Sb3O4Cl (P2/c), V_Sb[0] (3-fold site), 32-atom cell, from the pure elements | r²SCAN | E_form 4.1 eV
SrZrCu10 (Pmmm), neutral H interstitial, 24-atom cell | vdW-DF-cx | average DOS within approximately ±0.4 eV of the Fermi level 0.488 states/eV per atom
YNi2Zn4, (100) film, about 10 Å thick (on the ordered crystal's own axes) | PBEsol | workfunction 4.1 eV
ZrTi3N4 (I4/mmm), O substituting for N (next to 4 Ti and 2 Zr), 1 in 16 | PBEsol | substitution energy E_sub -1.6 eV
RhSe2O8 (C2/m) | r²SCAN+D3(BJ) | largest atomic spin magnetic moment 0.622 μ_B
MoRu2Co (P-6m2) | r²SCAN | average DOS within approximately ±0.2 eV of the Fermi level 1.021 states/eV per atom | average band velocity magnitude at EF 3.686 10⁵ m/s | spin polarization near EF -11.22 % | largest atomic spin magnetic moment 1.897 μ_B
Hf2Al (I4/mcm), Si_Al, 25% Si | r²SCAN | average DOS within approximately ±0.4 eV of the Fermi level 0.867 states/eV per atom
Mg2RuSn (P63/mmc) | MACE-MPA-0 (machine-learned potential) | GH 30.33 GPa | polycrystalline Young's modulus (Hill) 80.31 GPa | elastic modulus C11 139.4 GPa | elastic modulus C12 102.9 GPa | elastic modulus C13 24.41 GPa | elastic modulus C33 124.7 GPa
CuGa2AsTe2, (100)-oriented film, about 10 Å thick (on the ordered crystal's own axes) | HSE06 | calculated band gap 0.4 eV
ScCoC2, (100)-oriented film, about 12 Å thick, with Fe for the outermost Co | PBEsol | workfunction 4.0 eV
Nb3SiN (Cmcm), neutral B interstitial, 30-atom cell | HSE12s | average DOS within approximately ±0.4 eV of the Fermi level 0.374 states/eV per atom
Pb2CdHgSn4Se8 (P2/m) | r²SCAN | ρ_calc 7.085 g/cm3 | mean nearest-neighbour distance 2.926 Å | cell length a 7.302 Å | lattice constant b 8.503 Å | unit-cell parameter c 7.312 Å | angle between the a and c axes of the conventional cell 108.8 degrees
stannite copper cadmium tin sulfide (I-42m), Ge_S, 1 in 16 | r²SCAN | substitution energy E_sub 2.6 eV
Ta5Ru6Cu (Immm), (001) face, 13.1 Å film | vdW-DF2 (remark: doubtful) | average DOS within approximately ±0.2 eV of the Fermi level 0.665 states/eV per atom
chalcopyrite magnesium germanium arsenide, vanadium-for-germanium substitution, 1 in 8 | PBEsol+SOC | total magnetization of the cell 0.999 μ_B | largest atomic spin magnetic moment 1.027 μ_B | largest magnitude of the atomic orbital moment μL 0.019 μ_B
ZrPtSi (P63mc), (10-10) face, 3.6 Å film | HSE06 | workfunction 4.7 eV
Nb6CN2 (P-31m), (10-10) face, 18.4 Å film | r²SCAN+SOC | average DOS within approximately ±0.2 eV of the Fermi level 0.529 states/eV per atom
Fe5Ag3PtNi (Pmm2) | GAM (remark: doubtful: it includes the strain energy of another functional's geometry) | formation energy 0.3 eV per atom
ordered Hf0.5Ti1.5CN (P4mm) | r²SCAN+rVV10 | average DOS within approximately ±0.4 eV of the Fermi level 0.271 states/eV per atom
YPt2Pd3 (C2/m), Ir_Pt (next to 6 Pd and 6 Pt), 1 in 12 | PBEsol | average DOS within approximately ±0.4 eV of the Fermi level 0.833 states/eV per atom
ordered Zr0.8Ti0.2O (C2/m) | vdW-DF (remark: doubtful: the average over energy may be far from the value at the Fermi level itself, and can even change the other way) | average DOS within approximately ±0.4 eV of the Fermi level 0.348 states/eV per atom
MgSc2O (R3m), (11-20) face, 9.6 Å film | optB86b-vdW | workfunction 3.3 eV
SrMnTeO6 (P312), (11-20) face, 7.6 Å film | HSE06 | largest atomic spin magnetic moment 2.728 μ_B
In2TiF6 (C2/m) | PBEsol | mean atomic volume 17 Å³ per atom
Zn5Se2Te3 (Imm2) | SevenNet-l3i5 (machine-learned potential) | compression modulus 49 GPa
CuGe3As4 (Pmn21), (010) surface, 13.3 Å film | HSE06 (remark: doubtful: it includes the strain energy of another functional's geometry) | E_surf 0.6 J/m2
ScPdIn5 (P4/mmm), Ta_Sc, 1 in 4 | r²SCAN | average DOS within approximately ±0.4 eV of the Fermi level 0.415 states/eV per atom
PtPd5GeSi2 (Amm2), (010) face, 11.2 Å film | PBEsol (remark: doubtful) | workfunction 4.8 eV
MoZnInF6 (P312) | r²SCAN+rVV10 | calculated band gap 2.3 eV
FrGaS2 (C2/c) | PBEsol | lowest q = 0 optical phonon frequency ν_opt (minus sign if imaginary) 27.32 cm⁻¹
W2Mo13 (P-1), (001) face, 12.8 Å film | MACE-MPA-0 (machine-learned potential) (remark: doubtful: a label or description may not fit the structure that was computed) | E_surf 3.4 J/m2
Ca2PdZn4Si3 (P-4m2), Na_Ca, 1 in 8 | HSE06 | average DOS within approximately ±0.4 eV of the Fermi level 0.267 states/eV per atom